First-principles data

Calculations on a (100) slab of Pu₂Ni₂Sn (space group P4/mbm, #127) (10.5 Å film) with LDA (remark: not the ground state) yield a work function of 3.2 eV. With PBEsol, we obtain for the (10-11) surface of Pd2AgSn4 (space group R-3m) (11.2 Å film) a work function of 4.3 eV. Calculations on a (101) slab of VWGe₄ (space group P4/mmm, #123) (9.1 Å film) with HSE06 yield a work function of 4.9 eV. With PBEsol, we obtain for a (010) slab of La₂PtSn₂ (space group C2/m, #12) (7.0 Å film) a work function of 3.5 eV. Calculations on a (001) slab of MgSc₆Ir₅ (space group Immm, #71) (6.9 Å film) with r2SCAN yield a work function of 3.8 eV. Calculations on a (110) slab of HfZr₄Zn (space group P4/mmm, #123) (4.4 Å film) with BEEF-vdW yield a work function of 4.1 eV. Calculations on a (110) slab of Rb₂TaF₂Br₄ (space group C2/m, #12) (5.9 Å film) with HSE06 yield a work function of 3.8 eV. With r2SCAN, we obtain for a (001) slab of V₂Rh₃ (space group Immm, #71) (13.7 Å film) a work function of 4.2 eV. With HISS, we obtain for a (110) slab of FePt₄ (space group I4/m, #87) (13.0 Å film) (remark: doubtful: the cells may be in different spin or electronic states, so their differences needn't come from the stated change) a work function of 5.1 eV. With PBEsol, we obtain for a (100) slab of YVGe (space group P4/nmm, #129) (9.6 Å film) a work function of 3.6 eV. Calculations on a (100) slab of SrMg₂Ir₂ (space group I4/mmm, #139) (13.1 Å film) with LDA yield a work function of 3.9 eV. With HISS, we obtain for the (100) surface of Mg4Ag3 (space group I4/mmm) (6.6 Å film) a work function of 3.4 eV. Calculations on a (100) slab of LaSc₂Al₂ (space group P4/mbm, #127) (4.3 Å film) with GAM yield a work function of 3.6 eV. Calculations on a (110) film of ScPtAgIn (about 12 Å thick, with Li for the outermost Ag) with PBEsol yield a work function of 3.2 eV. With HSE06, we obtain for the (10-11) surface of La4Zn2In (space group R-3m) (8.9 Å film) a work function of 2.8 eV. With r²SCAN+D3(BJ), we obtain for a Cl_{S} center in a sheet of Mg₂Ga₂S₂Se₃ (25% Cl) (remark: doubtful: the k-mesh, or the interpolation on it, may be too coarse) a work function of 4.1 eV. With r2SCAN, we obtain for a (10-11) slab of Nb₃N₂ (space group R-3c, #167) (8.7 Å film) a work function of 3.2 eV. With r²SCAN+SOC, we obtain for a (100) slab of Rh₂Pt (space group Pnma, #62) (5.4 Å film) a work function of 5.0 eV. With HSE12s+SOC, we obtain for a (101) slab of YNi₂Cu₄ (space group I4/mmm, #139) (7.6 Å film) a work function of 4.4 eV. With optB88-vdW, we obtain for a (110) film of YScAgCu (about 10 Å thick, with Lu for the outermost Y) a work function of 3.6 eV. With r2SCAN, we obtain for a (10-10) slab of C14 Mg₂Lu (space group P6₃/mmc, #194) (5.1 Å film) a work function of 3.5 eV. With HSE06, we obtain for a (001) film of Ca₂In₂Bi₃ (about 10 Å thick ({0001} on the underlying hexagonal axes)) a work function of 4.1 eV. With r²SCAN+rVV10, we obtain for a (001) slab of Zr₂Ti₂C₃ (space group C2/m, #12) (10.5 Å film) a work function of 3.5 eV. With HSE12s, we obtain for a (001) slab of YNi₄Sn₆ (space group I-42m, #121) (9.3 Å film) a work function of 4.7 eV.